Calculated properties

r2SCAN+rVV10 run on α-cristobalite SiO2(101) surface with 4.9 single silanol groups per nm², O atom (in CH3AlClO3; bonded to H and O; accepting an H bond from O, donating an H bond to O) of the adsorbed product of the step O-AlMeCl* + O3 → O-AlCl(CH2-OOOH)* (earlier: AlMe2Cl monomer binds at O-H and loses Me as CH4), coverage 0.61 × 10¹⁴ cm⁻² (remark: the product may have lower forms) finished: bonded O–H distance = 0.98 Å, O-O bond distance = 1.47 Å, d(H···A) of the H-bond accepted from O = 1.49 Å, length of the hydrogen bond donated to oxygen, measured between H and the acceptor = 2.05 Å, height relative to the topmost heavy atom of the surface before adsorption = 1.3 Å
optB88-vdW//rev-vdW-DF2 run on F–H bond scission in adsorbed HF on Rh(111) with a F precoverage of 11.9 × 10^14 cm⁻², simulation cell of 1.01 nm² in the surface plane (remark: the same calculation in rev-vdW-DF2 missed its lab check on clean surfaces' barriers; the barrier may be too high, as the path starts above the reactants' lowest state; a lower path, on which other bonds change too, may exist; only an estimate, as no saddle converged; it binds differently on the clean surface) finished: change in apparent activation energy relative to the clean surface, both measured from the gas phase = 1.57 eV
PBEsol run on N grain-boundary diffusion in bcc Mo, Σ9 (221)/[1-10] symmetric tilt boundary (remark: the same calculation in r2SCAN missed its lab check) finished: migration activation energy E_m of the N interstitial along [1-10] = 1.41 eV, migration activation energy E_m of the N interstitial along [11-4] = 2.22 eV
HSE06 ΔSCF on r2SCAN+rVV10 geometries run on amorphous HfO2 surface with F at an areal density of 6.7 atoms/nm², Cl atom (bonded to Al, and to Hf of the surface) of intact adsorbed AlMe2Cl, coverage 0.84 × 10¹⁴ cm⁻² (remark: its lab check passed, but had no case like this; one small patch, and a learned potential made the glass; the surface is metastable, as it has a lower form) finished: BE(Cl 2p3/2) relative to E_vac of the surface prior to adsorption (single-line experimental calibration) = 204.71 eV
r2SCAN-D4/SMD//B3LYP-D4 run on reaction Br2 + Cd(OH)(TeH)(H2O)2 → TeHBr + CdBr(OH)(H2O)2 in aqueous solution, 1 M undissociated species in pure water, implicit solvent only (remark: checked against only a few measurements) finished: Gibbs free energy change for the reaction at 25 °C = -150.7 kJ mol⁻¹
r2SCAN run on interstitial Cu near the interface of SiO2 on Si(001) (model 2), 2.7 Å into the Si from interface 1, bonded to 1 O + 6 Si at charge +1, bonded to 1 O + 1 Si at charge -1 (remark: one site in one model; a metastable level in HSE06; includes a wider rearrangement of the stack; its depth differs with its charge) finished: Fermi energy relative to the Si VBM at which charge states 0 and -1 are equally stable = 0.50 eV
PBEsol run on cubic Al [Fm-3m], copper as a solute on the (111) face, surface: vicinal (332) (unreconstructed), step: B (close-packed, triangular microfacet), terrace width: 13.1 Å, coverage: 1 Cu/8.5 Å of step, configuration: step-attached adatom finished: vertical position with respect to the bulk-terminated step edge (positive upward) = -0.46 Å, lateral distance from the unrelaxed step edge (positive towards the lower terrace) = 1.99 Å, nearest Cu–Al separation = 2.37 Å
r2SCAN ΔSCF on r2SCAN+rVV10 geometries run on GaN(0001) with 75% OH and 25% H2O on the top-layer Ga sites, C atom (in C2H5Zn; bonded to 3 H and C) of the adsorbed product of the step O-H* + ZnEt2 → O-ZnEt* + C2H6, coverage 0.95 × 10¹⁴ cm⁻² (remark: its lab check passed, but had no case like this; the slab has an unscreened polarization field; the surface is metastable, as it has a lower form; the slab's own field lowers the top's lines by roughly 0.2 eV against the substrate's; the product may have lower forms) finished: BE(C 1s) relative to E_vac of the surface prior to adsorption (single-line experimental calibration) = 289.08 eV
RPBE ΔSCF on r2SCAN+rVV10 geometries run on bare Cu(111), surface Cu atom (bonded to 9 Cu, and to I of the adsorbate; level with the adsorbate-free surface's top heavy atom; one of 8 alike) beside reacted GaI3 (split into GaI (on Cu) and 2 × I (on Cu)), coverage 1.14 per nm² (remark: its lab check passed, but had no case like this; other products may be lower) finished: E_B(Cu 2p3/2) (E_F = 0, calibrated to one experimental line) = 932.70 eV, E_B(Cu 2p3/2) − E_B(substrate Cu 2p3/2) = -0.11 eV
PBEsol run on Sn-substituted Σ7 (321)[-111] symmetric tilt GB of fcc Au, 1 Sn/(0.32 nm² GB), tension ⊥ GB, T = 0 K, fixed lateral cell, 44-site bicrystal, min. width 5.1 Å, GB–GB distance 12 Å, ε vs. clean bicrystal length, tension > 0 (remark: not fully relaxed) finished: axial stress at an applied strain of 11.25% = 8.6 GPa, axial stress at an applied strain of 12% = 5.9 GPa, axial stress at an applied strain of 15% = 6.2 GPa, axial stress at an applied strain of 18% = 5.8 GPa
PBEsol ΔSCF on r2SCAN+rVV10 geometries run on adsorbate-free Ru(0001), surface Ru atom (bonded to 9 Ru, and to 2 C of the adsorbate; 0.2 Å above the adsorbate-free surface's top heavy atom; one of 2 alike) beside intact adsorbed dicobalt hexacarbonyl tert-butylacetylene, coverage 0.63 × 10¹⁴ cm⁻² (remark: its lab check passed, but had no case like this; partly dissociated, with a bond stretched by over 18%) finished: E_B(Ru 3d5/2) (E_F = 0, calibrated to one experimental line) = 279.74 eV, E_B(Ru 3d5/2) − E_B(substrate Ru 3d5/2) = -0.25 eV
PBEsol on HSE06 geometries run on w-AlN, pair made of an aluminum vacancy and a gallium atom occupying an aluminum lattice site (VAl–GaAl), charge -2, spin 1/2, about Cs symmetry, nucleus: Al with 4 N at 1.88 to 1.90 Å, 4.6 Å from the atom with the most spin, mean of 2 alike finished: ²⁷Al quadrupolar coupling constant = 2.05 MHz, integrated spin magnetization in the atom's Voronoi volume = 0.003 electrons
HSE06 run on amorphous InGaZnO_x (In/Ga/Zn molar ratio 4/1/1), O vacancy with one H 3.5 Å away (charge 0; as H on metal; the missing O was bonded to 2 In, 1 Ga and 1 Zn; the metals nearest to the vacant site are Zn at 1.9 Å, In at 1.9 Å, Zn at 2.7 Å, In at 2.7 Å and In at 3.5 Å) (remark: not checked against measurements; a learned potential made the glass; it may ionize in a larger cell) finished: energy with respect to the mean of the two adjacent charge states (positive means this state is never stable) = 0.94 eV
r2SCAN+rVV10 with HSE06 band edges run on cristobalite-like GeSe2 [I-42d], ruthenium atom occupying a germanium lattice site (RuGe) (remark: a lower state may be missing) finished: ZPL for capture of a valence-band hole (initial charge state -1) = 1.51 eV, Franck–Condon shift for hole capture at charge -1 = 0.31 eV, mean phonon energy ħω for hole capture at q = -1 = 17 meV, lower bound on the HR factor for hole capture at charge -1 = 18.0, classical NMP hole-capture barrier (initial charge state -1) = 1.14 eV, 300 K emission peak width (FWHM) for capture of a VBM hole by the -1 charge state = 0.31 eV
TASK run on H-decorated O vacancy near the interface of amorphous HfO2 on amorphous SiO2, z = 2.7 Å into amorphous HfO2, with z = 0 at interface 1 (remark: one site in one model; the passivant doesn't stay bonded at the defect; a nearby site is lower; a lower state of another sort isn't counted; the same calculation in HSE06 missed its lab check) finished: (+3/+1) charge transition level above the a-HfO2 VBM = 2.07 eV
r2SCAN+rVV10//rev-vdW-DF2 run on reaction CuCl* → Cu* + Cl* on Al/Cu-terminated η2-CuAl(001) (axes b < c < a) (remark: the same calculation in rev-vdW-DF2 missed its lab check) finished: activation energy from the adsorbed reactant = 0.60 eV, energy of the activated complex relative to the reactant in the gas phase = -3.27 eV
rev-vdW-DF2 run on β-Si3N4(0001) with 6.0 NH2 and 6.0 NH per nm², band of the N-H stretch of hydrogen-bonded NH2 bonded to Si (the lower in wavenumber of 2 such; one mode per cell) at the reacting site after the step N-Hf(NH2)(NMe2)2* + NH3 → N-Hf(NH2)2(NMe2)* + HNMe2 (earlier: Hf(NMe2)4 binds at N-H and loses NMe2 as HNMe2, then NH3 replaces the grafted group's NMe2 with NH2, releasing HNMe2), 1.5 nm² cell (remark: the product may have lower forms) finished: average length of the stretching bonds = 1.031 Å
HSE06 on r2SCAN geometries run on In-Ga-O in the amorphous phase (In:Ga at. ratio 1:2), O atom (bonded to 1 In and 3 Ga; 2.38 Å from the defect) at an O vacancy holding two H (charge 0; as two H on metals; the missing O was bonded to 1 In and 2 Ga; nearest metals Ga at 2.0 Å, Ga at 2.2 Å, In at 2.3 Å, Ga at 2.8 Å and Ga at 3.5 Å) (remark: such values missed their lab check; a learned potential made the glass) finished: ¹⁷O QCC (C_Q) = 1.93 MHz
HSE06 run on near-interface V_O in a ZrO2/SiO2/Si(001) heterostructure, 0.1 Å into amorphous ZrO2 from interface 3 (the second SiO2/ZrO2 interface), site bonded to 1 Si + 2 Zr (remark: one site in one model; a lower structure may be missing; this method missed its lab check; includes rebonding) finished: ΔQ = (Σ m_i ΔR_i²)^½ between charge states +2 and 0 = 9.5 amu^½ Å
rev-vdW-DF2 run on reaction WH2Cp2(g) + 4 CH3OH(g) → W(s) + 5 C2H4(g) + 4 HCHO(g) (remark: this method missed its lab check, putting depositions too far uphill) finished: ZPE-uncorrected reaction energy (electronic energies only) = 4.25 eV, reaction free energy at 200 °C with each gas at 1 bar = 0.61 eV, reaction free energy at 300 °C with each gas at 1 bar = -0.06 eV, reaction free energy at 400 °C with each gas at 1 bar = -0.71 eV
r2SCAN + one-dimensional multiphonon theory with HSE06 coupling run on alpha-Al2O3 [R-3c], Si on Al's site next to interstitial H, net spin 1 μB at charge +1 and 0 μB at charge 0, in a metastable form at charge 0 (remark: one charge is never the lowest (negative U); from an extrapolated curve; other routes probably dominate; such values missed their lab check badly, and real capture can be far faster) finished: hole-capture cross section of the 0 charge state at 300 K, direct multiphonon process = 1.2e-20 cm²
HSE06 run on interstitial H near the interface of Si3N4 on the polar faces of GaN, 3.7 Å into the GaN from interface 1, the Ga face, (0001), of GaN against Si3N4, bonded to 1 N at charge +1, bonded to 2 Ga at charge -1, Fermi level at the VBM of GaN, against H2 molecules (remark: one site in one model; the H stays a proton, with its electrons on the stack's own atoms; not checked against measurements) finished: E_f (q = 0) = 2.50 eV
r2SCAN on r2SCAN+rVV10 geometries run on amorphous SiOCN containing 11 atomic percent hydrogen (modeled as Si40O40N18C10H14), reaction Si-O + HBr → Si-Br + H-O of one molecule with one Si-O bond, for one 1.63 Å Si–O bond chosen for its low-energy transition state, attacked Si coordinated by 4 O, leaving O by 2 Si, Si–O–Si angle 144° (remark: the same calculation in r2SCAN+rVV10 missed its lab check on reaction energies; the glass is a bond-switching model) finished: overall reaction energy from the free gas molecule and guest-free glass to the product (negative if downhill) = 0.16 eV
LDA run on α-In2Se3-type AlGaSSe2 monolayer, atomic planes Se/Al/S/Ga/Se from bottom to top, AbBaC-stacked polar form on its own relaxed lattice, the reference polar form having its fourfold metal below (remark: not checked against measurements) finished: total energy minus that of the polar structure = 3.84 meV per 5-atom cell